Computed values

Crystal  Space group  Functional  Ratio of absorption cross-section to particle volume for a small sphere suspended in water at wavelengths of 400 to 700 nm [μm²/μm³]  Ratio of absorption cross-section to particle volume for a small sphere suspended in water at wavelengths of 700 to 1350 nm [μm²/μm³]
Pd3S2  R32  r²SCAN  25  4.8
Sr2Pd4GaSb3  P-4m2  r²SCAN  34  6.3
V2Ru3  I4/mmm  r²SCAN  6.2  2.4
La3Ga2  P4/mbm  r²SCAN  22  5.2
SrPd7Sn2P2  C2/m  r²SCAN  22  7.2
SrMg2Au4Zn  R-3m  r²SCAN  14  3.4
Sc4Ru2Sn5  P2/m  r²SCAN  13  4.5
SrRh6Sb3As  P-6m2  r²SCAN  14  4.8
Pd2Pt5Ag  Pbam  r²SCAN  13  2.3
NiIr3  Cmmm  r²SCAN  8.9  2.1
K2Cu2MgSe4  C2/m  r²SCAN  7.0  22
RhSnSb  P2_1/c  r²SCAN  7.3  4.9